HSE06 on r2SCAN geometries run on amorphous InGaZnO₄ (a-InGaZnO₄), O atom (bonded to 1 In, 2 Ga and 1 Zn; 3.55 Å from the defect) at interstitial H (charge -1; as H on metal; nearest metals Zn at 1.7 Å, Ga at 1.8 Å, Zn at 2.7 Å, Ga at 2.9 Å and Zn at 3.0 Å) (remark: such values missed their lab check; a learned potential made the glass; usually not the lowest form at this charge) finished: NQCC C_Q for ¹⁷O = 0.98 MHz
HSE06 on r2SCAN geometries run on amorphous In-Ga-Zn oxide (In:Ga:Zn = 2:2:1), O atom (bonded to 3 Ga; 2.76 Å from the defect) at interstitial H (charge -1; as a hydroxyl; nearest metals Zn at 2.3 Å, Zn at 2.4 Å, Ga at 2.7 Å, Zn at 2.7 Å and Ga at 2.7 Å) (remark: such values missed their lab check; a learned potential made the glass; the structure isn't a minimum in HSE06; metals trap two of the electrons, and in HSE06 such forms are almost never as stable as charge +1) finished: NQCC C_Q for ¹⁷O = 4.92 MHz
LAK on r2SCAN geometries run on amorphous ternary oxide containing indium and gallium in a mole ratio of 3 to 1, O atom (bonded to 2 In and 1 Ga at 1.86 to 2.14 Å), defect-free, quenched sample 2 (remark: such values missed their lab check; a learned potential made the glass) finished: NQCC C_Q for ¹⁷O = 4.34 MHz
LAK on r2SCAN geometries run on amorphous In-Zn oxide (In:Zn = 1:5), O atom (bonded to 4 Zn; 3.31 Å from the defect) at interstitial H (charge +1; as a hydroxyl; nearest metals Zn at 2.4 Å, Zn at 2.5 Å, Zn at 2.6 Å, Zn at 2.6 Å and Zn at 2.7 Å) (remark: such values missed their lab check; a learned potential made the glass; includes a lasting rearrangement of the glass) finished: NQCC C_Q for ¹⁷O = -2.15 MHz